Computed values

Task: estimate the r2SCAN+rVV10 result for O at the coincidence interface of Cu(111) with two sheets of 2H-MoS2 (solute on the most open Cu site, one per 1.04 nm², 19:12 cell match, 6.6° rotation, MoS2 strain -0.2% and -0.2%) (remark: not checked against measurements; an idealized interface, with no sites tried inside the MoS2).
Answer: segregation energy from an interstitial site in bulk Cu (negative if bound) -0.90 eV